r2SCAN meta-GGA gives a B_i center in VNi5Zn2 (I4/mmm) a M_tot(host cell + one B atom) − M_tot(host cell) of 1.11 μB.